Calculated properties

| formula | symmetry | case | functional | result |
|---|---|---|---|---|
| AlGaMgSe2Te2 | No. 1 | - | PBEsol | GH 16.64 GPa; aggregate Young's modulus Y (VRH) 42.41 GPa; Hill-averaged Poisson ratio 0.275 |
| MnAlSi | I4mm | - | PBEsol | formation energy -0.5 eV per atom |
| Ga2Ta4N | No. 55 | (010) surface, slab thickness = 14.7 Å | r2SCAN | E_surf 2.9 J m-2 |
| FeSi-type RuSi | - | lithium dopant on a ruthenium site, 1/16 substitution | PET-OMat-S (machine-learned potential) | substitution energy 0.3 eV |
| PdNi4Cu2 | No. 8 | - | r2SCAN | magnetic moment per atom 0.4 μB per atom |
| Cu4Hg2SnGeS8 | Amm2 | - | r2SCAN | mixing energy relative to Cu2HgSnS4 and Cu2HgGeS4 in the I-42m structure 4.675 meV atom⁻¹ |
| AlPS4 | No. 12 | two-dimensional structure, 3 monolayers | r²SCAN+D4 | electron affinity χ 3.9 eV |
| GaYSe2 | No. 166 | (11-20) surface, slab thickness = 4.0 Å | PBEsol | calculated smallest valence-to-conduction band gap at the same k-point 1.728 eV |